polar Pca2₁ ZrO2 with cation-site fractions of 6.25% Gd and 6.25% Ta, zero stress, one Zr28Gd2Ta2O64 special quasirandom structure (SQS) by HSE (remark: not checked against measurements) => mean optical dielectric constant 4.68
Be-doped, O-deficient tetragonal ZrO2 (P42/nmc) with Be on 3.12% of cation sites and compensating vacancies on 1.56% of O sites, in-plane lattice fixed to the polar phase's (111) plane at +2% biaxial strain, most stable orientation of this phase, one Zr31BeO63 special quasirandom structure by r²SCAN (remark: not checked against measurements; the tetragonal cell is distorted, and is tetragonal only on average) => mean optical dielectric constant 4.93
Cd-doped, O-deficient tetragonal ZrO2 (P42/nmc) with Cd on 6.25% of cation sites and compensating vacancies on 3.12% of O sites, zero stress, one Zr30Cd2O62 special quasirandom structure (SQS) by HSE (remark: not checked against measurements; the tetragonal cell is distorted, and is tetragonal only on average) => mean optical dielectric constant 4.64
polar orthorhombic (Pca21) HfO2 with Fe on 6.25% of the cation sites and compensating vacancies on 1.56% of the O sites, zero stress, one Hf30Fe2O63 special quasirandom structure (SQS) by HSE (remark: not checked against measurements) => mean optical dielectric constant 4.45
Dy-doped, O-deficient tetragonal ZrO2 (P42/nmc) with Dy on 6.25% of cation sites and compensating vacancies on 1.56% of O sites, zero stress, one Zr30Dy2O63 special quasirandom structure (SQS) by r²SCAN+rVV10 (remark: not checked against measurements) => mean optical dielectric constant 5.05
calcium and tungsten co-doped Hf0.5Zr0.5O2, monoclinic P21/c polymorph, 6.25% and 6.25% of cation sites respectively, zero stress, one Hf14Zr14Ca2W2O64 special quasirandom structure (SQS) by GGA-PBEsol (remark: not checked against measurements) => mean optical dielectric constant 5.23
monoclinic ZrO2 of space group P21/c doped with Y (6.25% of cation sites) and Ga (6.25% of cation sites), compensated by vacancies on 3.12% of O sites, zero stress, one Zr28Y2Ga2O62 special quasirandom structure (SQS) by r²SCAN+rVV10 (remark: not checked against measurements) => mean optical dielectric constant 4.73
tetragonal (P42/nmc) ZrO2 with Al on 12.5% of the cation sites and compensating vacancies on 3.12% of the O sites, with the dopants filling adjacent cation planes in turn, normal to the polar phase's a axis, Zr28Al4O62 periodic cell, no epitaxial constraint, relaxed lattice by DFT-LDA (remark: not checked against measurements) => mean optical dielectric constant 5.26
tetragonal P42/nmc Hf0.5Zr0.5O2 with Si substituting 12.5% of the cations, zero stress, one Hf14Zr14Si4O64 special quasirandom structure (SQS) by DFT-LDA (remark: not checked against measurements; the tetragonal cell is distorted, and is tetragonal only on average; the cell is held, and may deform if free) => mean optical dielectric constant 5.10
barium and niobium co-doped HfO2, monoclinic P21/c polymorph, 3.12% and 6.25% of cation sites respectively, zero stress, one Hf29Nb2BaO64 special quasirandom structure (SQS) by DFT-LDA (remark: not checked against measurements) => mean optical dielectric constant 5.14
tetragonal (P42/nmc) Hf0.5Zr0.5O2 with Ni on 6.25% of the cation sites and compensating vacancies on 3.12% of the O sites, stress-free, one quasi-random Hf15Zr15Ni2O62 cell by DFT-LDA (remark: not checked against measurements) => mean optical dielectric constant 5.46
Mg-doped m-HfO2 (P21/c), 9.38 cat% Mg, with 4.69% compensating O vacancies, zero stress, one Hf29Mg3O61 special quasirandom structure (SQS) by r²SCAN+rVV10 (remark: not checked against measurements) => mean optical dielectric constant 4.37
tetragonal (P42/nmc) Hf0.5Zr0.5O2 with Y on 6.25% of the cation sites and Ta on 6.25% of the cation sites, stress-free, one quasi-random Hf14Zr14Y2Ta2O64 cell by DFT-LDA (remark: not checked against measurements) => mean optical dielectric constant 5.39
tetragonal (P42/nmc) HfO2 with Be on 3.12% of the cation sites and compensating vacancies on 1.56% of the O sites, clamped to the polar phase's (111) plane at 0% biaxial strain, in its own lowest orientation, one quasi-random Hf31BeO63 cell by DFT-LDA (remark: not checked against measurements; the tetragonal cell is distorted, and is tetragonal only on average) => mean optical dielectric constant 5.09
polar Pca2₁ HfO2 with cation-site fractions of 6.25% In and 6.25% Ta, zero stress, one Hf28In2Ta2O64 special quasirandom structure (SQS) by r²SCAN+rVV10 (remark: not checked against measurements) => mean optical dielectric constant 4.78
polar orthorhombic (Pca21) HfO2 with Nd on 12.5% of the cation sites and compensating vacancies on 3.12% of the O sites, zero stress, one Hf28Nd4O62 special quasirandom structure (SQS) by r²SCAN+rVV10 (remark: not checked against measurements; the polar phase is strongly distorted) => mean optical dielectric constant 4.65
monoclinic Hf0.5Zr0.5O2 of space group P21/c doped with Al (6.25% of cation sites) and Y (6.25% of cation sites), compensated by vacancies on 3.12% of O sites, zero stress, one Hf14Zr14Al2Y2O62 special quasirandom structure (SQS) by r²SCAN+rVV10 (remark: not checked against measurements) => mean optical dielectric constant 4.54
Al-doped, O-deficient tetragonal Hf0.75Zr0.25O2 (P42/nmc) with Al on 12.5% of cation sites and compensating vacancies on 3.12% of O sites, zero stress, one Hf21Zr7Al4O62 special quasirandom structure (SQS) by r²SCAN (remark: not checked against measurements; the tetragonal cell is distorted, and is tetragonal only on average) => mean optical dielectric constant 4.55
tetragonal (P42/nmc) ZrO2 with Sc on 6.25% of the cation sites and compensating vacancies on 1.56% of the O sites, clamped to the polar phase's (111) plane at +3% biaxial strain, in its own lowest orientation, one quasi-random Zr30Sc2O63 cell by r²SCAN (remark: not checked against measurements; the tetragonal cell is distorted, and is tetragonal only on average) => mean optical dielectric constant 4.92
polar orthorhombic (Pca21) HfO2 with Si on 6.25% of the cation sites, with the dopants filling adjacent cation planes in turn, normal to the polar phase's b axis, stress-free, Hf30Si2O64 cell by r²SCAN+rVV10 (remark: not checked against measurements) => mean optical dielectric constant 4.64
Gd-doped, O-deficient tetragonal ZrO2 (P42/nmc) with Gd on 6.25% of cation sites and compensating vacancies on 1.56% of O sites, in-plane lattice fixed to the polar phase's (111) plane at -3% biaxial strain, most stable orientation of this phase, one Zr30Gd2O63 special quasirandom structure by DFT-LDA (remark: not checked against measurements) => mean optical dielectric constant 5.49
polar orthorhombic (Pca21) HfO2 with Yb on 18.8% of the cation sites and compensating vacancies on 4.69% of the O sites, stress-free, one quasi-random Hf26Yb6O61 cell by r²SCAN+rVV10 (remark: not checked against measurements; the polar phase is strongly distorted; a more distorted form of the stress-free polar phase is lower) => mean optical dielectric constant 4.54
silicon and tin co-doped HfO2, monoclinic P21/c polymorph, 3.12% and 3.12% of cation sites respectively, zero stress, one Hf30SiSnO64 special quasirandom structure (SQS) by GGA-PBEsol (remark: not checked against measurements) => mean optical dielectric constant 4.91
tetragonal ZrO2:La,Ta (P42/nmc, 3.12% La and 3.12% Ta relative to all cations), zero stress, one Zr30LaTaO64 special quasirandom structure (SQS) by DFT-LDA (remark: not checked against measurements) => mean optical dielectric constant 5.59